Compound & Symmetry & Functional & Effective mass of electrons [mₑ] \\
\hline
BeGd$_2$EuO$_5$ & P2$_1$/c & DFT-r2SCAN & 5.50 \\